DFT results

| compound | space group | system | method | result |
|---|---|---|---|---|
| inverse spinel copper cobaltite | Imma | at a temperature of 600 K | r2SCAN+U | frequency below which heat is carried (50%) 86 cm-1; frequency below which heat is carried (90%) 227 cm-1 |
| palladium sulfate (PdSO4) | C2/c | - | DFT (r2SCAN) | mean on site force constant (Pd) 325 N/m; mean on site force constant (S) 1115 N/m; mean on site force constant (O) 364 N/m |
| MnTiSnO6 | P42nm | - | r2SCAN+U and HSE06 | static dielectric constant 24.6 |
| Au2PdO4 | P4/ncc | - | DFT (r2SCAN) | vibrational free energy (50 K) 64 meV/atom; vibrational free energy (100 K) 62 meV/atom; vibrational free energy (200 K) 51 meV/atom; vibrational free energy (298 K) 32 meV/atom; vibrational free energy (600 K) -61 meV/atom; vibrational free energy (1000 K) -241 meV/atom |
| TlNaK2F6 | Fm-3m | - | DFT (r2SCAN) | energy above hull 21 meV/atom; cohesive energy 3.66 eV/atom; density 4.24 g/cm³; formation energy with spin-orbit coupling -2.634 eV/atom |
| Mg6SnO8 | Fm-3m | electrons | r2SCAN + spin-orbit coupling | highest power factor over relaxation time (300 K) 2.5 ×10¹⁰ W/(m K² s); highest power factor over relaxation time (600 K) 6.9 ×10¹⁰ W/(m K² s); highest power factor over relaxation time (900 K) 12 ×10¹⁰ W/(m K² s) |
| bridgmanite (magnesium metasilicate) | Pnma | electron carriers | r2SCAN + spin-orbit coupling | Seebeck coefficient at 300 K (doping 1e+18 per cm³) -390 μV/K; Seebeck coefficient at 300 K (doping 1e+19 per cm³) -200 μV/K; Seebeck coefficient at 300 K (doping 1e+20 per cm³) -62 μV/K |
| Tl3SbS3 | R3m | - | r2SCAN+rVV10 | volume 27.6 Å³ per atom |